reaction Ru(C6H6)(tmm)* → Ru(CH2C(CH)CH2)(C6H6)* + H* on Ru(0001) precovered with 12.6 O per nm², 1.59 nm² cell, tmm: trimethylenemethane
functional: harmonic transition-state theory on rev-vdW-DF2
remark: this method missed its lab check on clean surfaces' barriers; the barrier may be too low, as DFT didn't follow the whole path
log10 of the backward rate constant in site⁻¹ s⁻¹ at 300 °C and unit coverages: 6.3

gaseous SiCl(CH3)3, 10 Pa partial pressure, N2 buffer gas at 100 Pa
functional: unimolecular rate theory on CCSD(T)//PBE0-D3(BJ)
remark: the same calculation in ωB97M-V missed its lab check on main-group rates; faster routes may be missing
log10(k_tot/s⁻¹) for one-step unimolecular decomposition at 100 °C: -30.1
log10(k_tot/s⁻¹) for one-step unimolecular decomposition at 200 °C: -20.8
log10(k_tot/s⁻¹) for one-step unimolecular decomposition at 300 °C: -14.8
log10(k_tot/s⁻¹) for one-step unimolecular decomposition at 400 °C: -10.4
temperature at which the overall one-step unimolecular dissociation rate reaches 0.01 s⁻¹: 690 °C

Cu2O(100) with 5.6 bridging OH per nm² (a model of copper's native oxide), reaction O-H* + HfCl4 → O-HfCl3* + HCl at a full inhibitor layer of (dimethylamino)trimethylsilane (bound by SiMe3(NMe2) + H* → SiC3H9* + C2H7N; 2.8 per nm²), 1.43 nm² cell
functional: rev-vdW-DF2//r2SCAN+rVV10
remark: not checked against measurements; from a constrained structure, not a true saddle; the products lie above the transition state
ΔE_TS (vs. separated reactants): 1.12 eV
inhibitor-induced shift in transition-state energy (inhibited minus uninhibited surface, each at its best site): 1.64 eV

water-solvated [Fe(C2H6O7P2)(H2O)4] complex, octahedral, quintet, ligand bound by 2 phosphoryl O, protonated at alcohol O and phosphoryl O ×2; ligand, in any protonation state: 1-hydroxyethane-1,1-diphosphonate
functional: ωB97M-V/SMD//B3LYP-D4 with no outer waters
lowest Wiberg bond order from Fe to the ligand's phosphoryl O: 0.16
highest Wiberg bond order from Fe to the ligand's phosphoryl O: 0.22
minimum Fe–water Wiberg bond order: 0.14
highest Wiberg bond index (WBI) between Fe and a coordinated water molecule: 0.16

Hf-doped wurtzite Zn0.67Mg0.33O with Hf on 2.08% of cation sites and charge-compensating vacancies on 2.08% of cation sites, fully relaxed, single Zn30Mg16HfO48 SQS
functional: r2SCAN+rVV10
remark: this method missed its lab check
ordinary component of the high-frequency dielectric tensor, E ⊥ c: 3.63
ε_∞ parallel to c: 3.71

three-step thermal ALD of Ir on the Ir(111) surface with sequential IrCl(CO)3, O2 and CH3OH exposures, doses: 10 Pa for 2 s then 100 Pa for 10 s then 100 Pa for 10 s, with 5 s purges
functional: a mean-field microkinetic model on optB88-vdW//rev-vdW-DF2 (worse than guessing on published processes)
remark: this model missed its lab check; the model has no sink for the precursor's carbon, so any that stays limits growth; unlimited, CVD-like growth from an endless supply of gas
net Ir atom uptake per ALD cycle at 300 °C: 41 atoms/nm²

ZnTe (F-43m), As on Zn's site
functional: HSE06
remark: a charge may not be stable
zero-phonon line for hole capture in charge state 0: 1.26 eV
relaxation energy for hole capture in charge state 0: 0.74 eV
average phonon energy for hole capture in charge state 0: 11 meV
Huang–Rhys factor (lower bound) for hole capture in the 0 charge state: 70.0
classical barrier ΔE_b for non-radiative hole capture in the 0 charge state: 0.09 eV
E_em (radiative h⁺ capture, initial charge 0): 0.52 eV

the aqueous oxidation of the Ge-H bond of Ge(SiH3)3-H (a cluster model of SiGe) by peracetic acid, 3 further explicit waters, etchant at 1 mol/L, one-step oxidation
functional: ωB97M-V/SMD//B3LYP-D4
remark: this method missed its lab check; the change with temperature is unreliable; B3LYP-D4 and ωB97M-V disagree, so the saddle may be misplaced; probably too high, as this functional overestimates saddles with a long O-O bond; ωB97M-V's barriers for Ge and SiGe are far above those from measured etch rates
effective activation Gibbs energy at 80 °C (maximum rise above the lowest preceding minimum, reactants included): 136.5 kJ mol⁻¹
decadic logarithm of the Eyring–Polanyi rate per bond in s⁻¹ at 80 °C with etchant at 1 mol dm⁻³: -7.3

surface step CH2CH(C)O* + O* → CHCH(C)O* + OH* on the (211) face of rhodium
functional: RPBE//rev-vdW-DF2
reaction barrier referenced to the separately adsorbed reactants: 1.82 eV

Al_i in amorphous AlN, charge state 0, averaged over cells
functional: r2SCAN+rVV10 on r2SCAN geometries
remark: not checked against measurements; a learned potential made the glass; charge or spin leaves the guest in some cells; an electronic state is unsure; a lower path may be missing
energy barrier to migrate 10 Å from the most stable site: 3.50 eV

the reaction Hf(NH3)Br4* → Hf(NH3)Br3* + Br* on Hf/N-terminated HfN(100)
functional: harmonic transition-state theory on optB88-vdW//rev-vdW-DF2
remark: the same calculation in rev-vdW-DF2 missed its lab check on barriers; the program warned about an electronic state
base-10 logarithm of the forward reaction rate constant in s⁻¹ at 200 °C: 5.3
base-10 logarithm of the forward reaction rate constant in s⁻¹ at 300 °C: 6.6
base-10 logarithm of the forward reaction rate constant in s⁻¹ at 400 °C: 7.5
log10 of the backward rate constant in site⁻¹ s⁻¹ at 300 °C and unit coverages: 10.6

gas-phase dissociative ionization e⁻ + Nb(NtBu)Cl3 → Nb(NtBu)Cl2⁺ + Cl + 2 e⁻
functional: ωB97M-V//ωB97X-D3(BJ)
remark: not checked against measurements
thermodynamic energy threshold E_thr at 0 K: 12.17 eV